amorphous SiO$_{2}$ surface with an OH density of 4.1 nm⁻², reaction O-H* + WCl5 → O-WCl4* + HCl at a full inhibitor layer of (dimethylamino)trimethylsilane (bound by SiMe3(NMe2) + H* → SiC3H9* + C2H7N; 2.8 per nm²), less one molecule per cell,, 1.45 nm² cell, gas at 10 Pa
functional: transition-state theory on HSE06-D3(BJ)//r²SCAN+rVV10
remark: not checked against measurements; one patch of a glass that a learned potential made; the slab has a lower form; with estimated vibrations
activation energy from the local Arrhenius slope for gaseous product desorption at 400 °C: 0.44 eV
log10 of the desorption rate constant of the gaseous product in s⁻¹ at 400 °C: 12.3